formula, symmetry, case, method, remark, apparent carrier density from the size of the mean Hall coefficient at 295 K [×10²² cm⁻³], Hall mobility at 295 K per nm of mean free path [cm²/(V s)]
CdTi₂C MAX phase, -, r2SCAN structure, r2SCAN with spin–orbit coupling + Boltzmann transport with a constant mean free path, the same calculation in r2SCAN missed its lab check; so anisotropic that a polycrystal's value can lie far from the mean, 1.40, 3.11
cubic PdMgLiSb, "F4̄3m, cubic", r2SCAN structure, HSE06 + Boltzmann transport with a constant mean free path, the same calculation in r2SCAN missed its lab check; the lattice has imaginary phonons at 295 K in one or more functionals, 0.919, 1.03
V3GeN, Cmcm, "r2SCAN structure, axes a < c < b", r2SCAN + Boltzmann transport with a constant mean free path, "this method missed its lab check; a lower, magnetic state may exist", 5.48, 0.970
Y3Cu4Si4, Immm, "r2SCAN structure, axes a < b < c", r2SCAN + Boltzmann transport with a constant mean free path, this method missed its lab check; so anisotropic that a polycrystal's value can lie far from the mean, 0.774, 2.68
TiBe, Pm-3m, r2SCAN structure, r2SCAN + Boltzmann transport with a constant mean free path, this method missed its lab check, 0.433, 4.83
CsCl-type LaZn, Pm-3m, r2SCAN structure, r2SCAN + Boltzmann transport with a constant mean free path, "this method missed its lab check; the lattice has imaginary phonons at 295 K in one or more functionals; the bands' parts of the mean Hall coefficient nearly cancel, so unequal scattering could change even its sign", 6.16, 0.840
rhombohedral Ir₃Y, "R3̄m, rhombohedral", r2SCAN structure, HSE06 + Boltzmann transport with a constant mean free path, the same calculation in r2SCAN missed its lab check, 6.20, 0.655
TiBe12, I4/mmm, r2SCAN structure, PBEsol + Boltzmann transport with a constant mean free path, the same calculation in r2SCAN missed its lab check; so anisotropic that a polycrystal's value can lie far from the mean, 2.19, 2.33
monoclinic NiZr₂P, "P2₁/m, monoclinic", "r2SCAN structure, axes b < a < c", HSE06 + Boltzmann transport with a constant mean free path, the same calculation in r2SCAN missed its lab check; so anisotropic that a polycrystal's value can lie far from the mean, 13.0, 0.224
Na2Tl, C2221, "r2SCAN structure, axes a < c < b", r2SCAN + Boltzmann transport with a constant mean free path, "this method missed its lab check; its Fermi surface is small, so slight doping could change this greatly", 0.0791, 4.88
orthorhombic NiZr₃O, "Cmcm, orthorhombic", "r2SCAN structure, axes a < c < b", r2SCAN with spin–orbit coupling + Boltzmann transport with a constant mean free path, the same calculation in r2SCAN missed its lab check, 3.91, 1.01
tetragonal PdLiH, "P4/mmm, tetragonal", r2SCAN structure, r2SCAN with spin–orbit coupling + Boltzmann transport with a constant mean free path, the same calculation in r2SCAN missed its lab check, 6.48, 0.652
B2 HfRu, Pm-3m, r2SCAN structure, r2SCAN + Boltzmann transport with a constant mean free path, this method missed its lab check, 1.48, 1.82
V2H, C2/m, "r2SCAN structure, axes b < a < c", HSE06 + Boltzmann transport with a constant mean free path, the same calculation in r2SCAN missed its lab check; the lattice has imaginary phonons at 295 K in one or more functionals, 4.28, 2.05
full-Heusler SnTiNi₂, -, r2SCAN structure, PBEsol + Boltzmann transport with a constant mean free path, the same calculation in r2SCAN missed its lab check; the lattice has imaginary phonons at 295 K in one or more functionals, 2.11, 2.29
orthorhombic Rh₈Ca₃B₆, "Fmmm, orthorhombic", "r2SCAN structure, axes a < b < c", r2SCAN with spin–orbit coupling + Boltzmann transport with a constant mean free path, the same calculation in r2SCAN missed its lab check, 1.77, 1.63
Ti6O, P-31c, r2SCAN structure, r2SCAN + Boltzmann transport with a constant mean free path, "this method missed its lab check; the bands' parts of the mean Hall coefficient nearly cancel, so unequal scattering could change even its sign", 2.26, 1.12
trigonal PdTe₂, "P3̄m1, trigonal", r2SCAN structure, HSE06 + Boltzmann transport with a constant mean free path, "the same calculation in r2SCAN missed its lab check; without dispersion, so weakly bound layers or chains may lie too far apart", 1.31, 3.20
tetragonal Hg₂Ca₃, "P4/mbm, tetragonal", r2SCAN structure, HSE06 + Boltzmann transport with a constant mean free path, the same calculation in r2SCAN missed its lab check, 9.05, 0.441
LaAu2Si2, I4/mmm, r2SCAN structure, r2SCAN + Boltzmann transport with a constant mean free path, this method missed its lab check, 1.83, 1.98
orthorhombic HfAs₂, "Pnma, orthorhombic", "r2SCAN structure, axes b < a < c", HSE06 + Boltzmann transport with a constant mean free path, the same calculation in r2SCAN missed its lab check; so anisotropic that a polycrystal's value can lie far from the mean, 0.412, 1.31
rhombohedral Pt₂Te₃, "R3̄m, rhombohedral", r2SCAN structure, HSE06 + Boltzmann transport with a constant mean free path, "the same calculation in r2SCAN missed its lab check; without dispersion, so weakly bound layers or chains may lie too far apart; so anisotropic that a polycrystal's value can lie far from the mean", 0.747, 2.61
orthorhombic CuTiGe, "Pnma, orthorhombic", "r2SCAN structure, axes b < a < c", r2SCAN + Boltzmann transport with a constant mean free path, this method missed its lab check, 2.81, 1.14
orthorhombic PbSr₂Ge₂, "Cmmm, orthorhombic", "r2SCAN structure, axes a < c < b", HSE06 + Boltzmann transport with a constant mean free path, the same calculation in r2SCAN missed its lab check, 1.84, 1.44